[DFT-PBEsol] SrCaCu4 [Imm2]: heat of formation = 0.0 eV per atom
[DFT (LDA)] Lu3C [#164]: heat of formation = -0.3 eV per atom
[r²SCAN+rVV10] In2AlO4F [#62]: heat of formation = -2.5 eV per atom
[DFT (r2SCAN)] NiPdSi [Pnma]: heat of formation = -0.6 eV per atom
[DFT (r2SCAN)] YIrSe3 [Pnma]: heat of formation = -1.2 eV per atom
[r²SCAN+rVV10] Na2AuAs [#63]: heat of formation = -0.6 eV per atom
[r²SCAN+rVV10] Al7Cr3Te14 [#148]: heat of formation = -0.5 eV per atom
[DFT (r2SCAN)] GaGe31 [#217], treated as non-magnetic: heat of formation = 0.0 eV per atom
[DFT (r2SCAN)] YScRu2 [#225]: heat of formation = -0.4 eV per atom
[DFT (r2SCAN)] Zr3Ni2Si3 [#63]: heat of formation = -1.0 eV per atom
[DFT (r2SCAN)] TaAgAu [#129]: heat of formation = 0.0 eV per atom
[DFT (r2SCAN)] LaN2 [#15]: heat of formation = -1.0 eV per atom
[r²SCAN+rVV10] BaLaZn3 [#63]: heat of formation = -0.3 eV per atom
[DFT (r2SCAN)] TiSi2O6 [#61]: heat of formation = -3.1 eV per atom
[r²SCAN+U+rVV10] CoHPO3·H2O [#40]: heat of formation = -1.5 eV per atom
[DFT (r2SCAN)] Hf4TlGaPbN2 [#156]: heat of formation = -0.9 eV per atom
[DFT (r2SCAN)] GdAl22O34 [P-1]: heat of formation = -3.3 eV per atom
[DFT (r2SCAN)] KNa2Cu2AgP2 [#12]: heat of formation = -0.4 eV per atom
[r²SCAN+rVV10] NdAuS2 [#166]: heat of formation = -1.4 eV per atom
[DFT (r2SCAN)] Ag3SnGe4P6 [I-42m]: heat of formation = 0.0 eV per atom
[DFT (r2SCAN)] Mg5Rh2Pd [I4/mmm]: heat of formation = -0.4 eV per atom
[DFT (r2SCAN)] Ra2GeO4 [#12]: heat of formation = -2.6 eV per atom
[DFT (r2SCAN)] Lu3SiC [Cmcm]: heat of formation = -0.6 eV per atom
[DFT (r2SCAN)] ZrTaPd6 [P63/mmc]: heat of formation = -0.6 eV per atom